Task: estimate the r²SCAN+rVV10 result for F/Pd(111) with 15.3 F atoms nm⁻² adsorbed on the originally clean surface (0.79 nm² cell) (remark: a rebuilt layer, which a real surface needn't reach; from a provisional projection; its electronic state is in doubt; r2SCAN+rVV10's magnetism here may be an artefact).
Answer: average ICOHP of the F-Pd bonds for added F coordinated to 2 Pd -2.32 eV and mean ICOBI per F–Pd bond, added F with 2 Pd neighbors 0.31